Q: What does DFT-HSE06 give for the (10-11) facet of Pd-Ag compound Pd7Ag6 in R-3m (film 4.4 angstroms in thickness)?
A: The vacuum work function is 4.47 eV.